DFT-r2SCAN predicts that Mn2Rh2B (P4/mmm) has a largest atomic magnetic moment of 3.34 Bohr magnetons, a saturation magnetization of 0.00 T, a magnitude of the spin polarisation P at the Fermi energy of 0.0 % and an energy of the lowest non-ferromagnetic order relative to the ferromagnetic state of -24 meV per magnetic atom.
DFT-r2SCAN gives Ba3GeTc2O9 (P4/mmm) a largest atomic magnetic moment of 1.47 Bohr magnetons, a saturation magnetization of 0.00 T, a magnitude of the spin polarisation P at the Fermi energy of 0.0 % and an energy of the lowest non-ferromagnetic order relative to the ferromagnetic state of -393 meV per magnetic atom.
DFT-r2SCAN gives RhCu2 (I4/mmm) (remark: the magnetic order is undecided) a largest atomic magnetic moment of 0.58 Bohr magnetons, a saturation magnetization of 0.19 T, a magnitude of the spin polarisation P at the Fermi energy of 44 % and an energy of the lowest non-ferromagnetic order relative to the ferromagnetic state of 1 meV per magnetic atom.
r²SCAN+U gives SrLaMnWO6 (I-4) a largest atomic magnetic moment of 4.13 Bohr magnetons, a saturation magnetization of 0.00 T and an energy of the lowest non-ferromagnetic order relative to the ferromagnetic state of -34 meV per magnetic atom.